Calculations on P_{As} in MoAs in I41md, tetragonal (5.56% P-doped, under +0.5% (001) epitaxial strain) with PBE yield a density of electronic states g(E) within roughly 0.4 eV on either side of the Fermi level of 0.646 states/eV per atom. Calculations on As_{S} (next to 2 Mo and 1 Re) in MoReS2Te2 in Imm2, orthorhombic (1 in every 8 substituted) with PBEsol yield a density of electronic states g(E) within roughly 0.4 eV on either side of the Fermi level of 0.449 states/eV per atom. With PBEsol, we obtain for yavapaiite-type BaGeP2O8 a unit cell dimension a of 7.979 Å, a cell length b of 5.104 Å and a unit-cell parameter c of 7.711 Å. With LDA, we obtain for the (010) face of ordered W0.25Mo0.75 in Immm, orthorhombic (thickness t = 6.7 Å) (remark: doubtful: it includes the strain energy of another functional's geometry) a surface energy γ of 3.40 J m⁻². With LDA, we obtain for SnGeBi4Te8 in C2/m, monoclinic a hole effective mass (harmonic mean over directions) of 0.083 m₀. With r²SCAN, we obtain for the (100) face of TiMo in Cmmm, orthorhombic (thickness t = 7.9 Å) a vacuum work function of 3.62 eV. With PBEsol, we obtain for a (110) thin film of LiZnP (approx. thickness 8 Å, Cu instead of the outermost Li) an average nearest-neighbor distance ⟨d_NN⟩ of 2.378 Å, a thickness d from the bottommost to the topmost atom of 6.305 Å and a nearest-neighbour distance from a substitution site to the rest of the slab of 2.300 Å. Calculations on the (100) surface of RbO in Immm (4.2 Å film) with r²SCAN yield an E_vac − E_CBM of 0.54 eV.